{"formula": "reduced-density amorphous InGaZnO4 (ρ = 5.53 g cm⁻³)", "case": "O atom (bonded to 2 In and 1 Zn; 3.13 Å from the defect) at interstitial H (charge -1; as H on metal; nearest metals Zn at 1.8 Å, In at 1.9 Å, Zn at 2.5 Å, Ga at 2.8 Å and In at 3.1 Å)", "xc": "HSE06 on r2SCAN geometries", "remark": "such values missed their lab check; a learned potential made the glass; usually not the lowest form at this charge", "quadrupole coupling C_Q of ¹⁷O [MHz]": 5.13}
{"formula": "a-In-Zn-O (cation ratio In:Zn = 1:1)", "case": "O atom (bonded to 3 In and 1 Zn at 1.94 to 2.25 Å), defect-free, quenched sample 4", "xc": "LAK on r2SCAN geometries", "remark": "such values missed their lab check; a learned potential made the glass", "quadrupole coupling C_Q of ¹⁷O [MHz]": 1.72}
{"formula": "amorphous phase of In-Ga-Zn-O with 1:3:6 cation stoichiometry", "case": "O atom (bonded to 1 In and 3 Zn; 3.42 Å from the defect) at an O vacancy (charge +2; the missing O was bonded to 1 Ga and 3 Zn; nearest metals Zn at 1.9 Å, Zn at 2.4 Å, Ga at 2.8 Å, Zn at 3.0 Å and Zn at 3.1 Å)", "xc": "HSE06 on r2SCAN geometries", "remark": "such values missed their lab check; a learned potential made the glass", "quadrupole coupling C_Q of ¹⁷O [MHz]": -2.29}
{"formula": "a-In-Zn-O (cation ratio In:Zn = 1:3)", "case": "O atom (bonded to 4 Zn; 2.71 Å from the defect) at an O vacancy (charge 0; the missing O was bonded to 2 In and 2 Zn; nearest metals Zn at 1.5 Å, In at 1.9 Å, In at 2.4 Å, Zn at 2.6 Å and Zn at 3.0 Å)", "xc": "LAK on r2SCAN geometries", "remark": "such values missed their lab check; a learned potential made the glass; it may ionize in a larger cell; includes a lasting rearrangement of the glass", "quadrupole coupling C_Q of ¹⁷O [MHz]": -2.69}
{"formula": "amorphous phase of In-Ga-Zn-O with 5:1:3 cation stoichiometry", "case": "O atom (bonded to 3 In and 1 Ga at 1.88 to 2.41 Å), defect-free, quenched sample 1", "xc": "LAK on r2SCAN geometries", "remark": "such values missed their lab check; a learned potential made the glass", "quadrupole coupling C_Q of ¹⁷O [MHz]": 3.32}
{"formula": "amorphous phase of In-Ga-Zn-O with 2:1:2 cation stoichiometry", "case": "O atom (bonded to 3 In; to 3 In and 1 Ga without the defect; 2.86 Å from the defect) at an O vacancy (charge +2; the missing O was bonded to 2 In and 2 Zn; nearest metals In at 2.4 Å, Zn at 2.7 Å, In at 2.8 Å, Zn at 3.2 Å and In at 3.6 Å)", "xc": "HSE06 on r2SCAN geometries", "remark": "such values missed their lab check; a learned potential made the glass; includes a lasting rearrangement of the glass", "quadrupole coupling C_Q of ¹⁷O [MHz]": 4.60}
{"formula": "amorphous In-Ga-Zn oxide (In:Ga:Zn = 5:1:6)", "case": "O atom (neighbours Ga at 1.89 Å (which has 5 O), Zn at 1.94 Å (4 O), Zn at 2.07 Å (5 O), In at 2.21 Å (5 O); 3.53 Å from the defect) at interstitial H (charge -1; as H on metal; nearest metals In at 1.9 Å, In at 1.9 Å, In at 2.8 Å, Zn at 3.0 Å and Zn at 3.2 Å)", "xc": "r2SCAN", "remark": "such values missed their lab check; a learned potential made the glass; usually not the lowest form at this charge", "quadrupole coupling C_Q of ¹⁷O [MHz]": 1.37, "field-gradient asymmetry η": 0.66}
{"formula": "amorphous phase of In-Ga-Zn-O with 1:1:2 cation stoichiometry", "case": "O atom (bonded to 1 In and 2 Ga; 2.79 Å from the defect) at an O vacancy (charge 0; the missing O was bonded to 1 In, 1 Ga and 2 Zn; nearest metals Ga at 1.7 Å, Zn at 1.7 Å, In at 1.8 Å, Zn at 2.3 Å and In at 3.4 Å)", "xc": "r2SCAN", "remark": "such values missed their lab check; a learned potential made the glass; the sign means little, as η is near 1", "quadrupole coupling C_Q of ¹⁷O [MHz]": -4.82, "field-gradient asymmetry η": 0.96}
{"formula": "a-Ga2O3", "case": "O atom (bonded to 3 Ga; 3.73 Å from the defect) at an O vacancy (charge +2; the missing O was bonded to 3 Ga; nearest metals Ga at 2.0 Å, Ga at 2.1 Å, Ga at 2.7 Å, Ga at 3.0 Å and Ga at 3.0 Å)", "xc": "HSE06 on r2SCAN geometries", "remark": "such values missed their lab check; a learned potential made the glass", "quadrupole coupling C_Q of ¹⁷O [MHz]": -5.62}
{"formula": "a-Ga-Zn-O (cation ratio Ga:Zn = 1:1)", "case": "O atom (bonded to 1 Ga and 2 Zn at 1.79 to 1.95 Å), defect-free, quenched sample 2", "xc": "LAK on r2SCAN geometries", "remark": "such values missed their lab check; a learned potential made the glass; the sign means little, as η is near 1", "quadrupole coupling C_Q of ¹⁷O [MHz]": -4.48}
{"formula": "a-In-Ga-O (cation ratio In:Ga = 1:5)", "case": "O atom (bonded to 3 Ga; 3.64 Å from the defect) at interstitial H (charge +1; as a hydroxyl; nearest metals Ga at 2.3 Å, Ga at 2.4 Å, Ga at 2.5 Å, In at 3.1 Å and In at 3.2 Å)", "xc": "HSE06 on r2SCAN geometries", "remark": "such values missed their lab check; a learned potential made the glass", "quadrupole coupling C_Q of ¹⁷O [MHz]": 5.66}
{"formula": "amorphous Ga-Zn oxide (Ga:Zn = 1:5)", "case": "O atom (bonded to 4 Zn; 3.57 Å from the defect) (the higher in coupling of 2 such) at an O vacancy holding one H (charge -1; as H on metal; the missing O was bonded to 4 Zn; nearest metals Zn at 1.4 Å, Zn at 1.6 Å, Zn at 1.8 Å, Zn at 2.2 Å and Zn at 3.6 Å)", "xc": "LAK on r2SCAN geometries", "remark": "such values missed their lab check; a learned potential made the glass; metals trap two of the electrons, and in HSE06 such forms are almost never as stable as charge +1", "quadrupole coupling C_Q of ¹⁷O [MHz]": 3.32}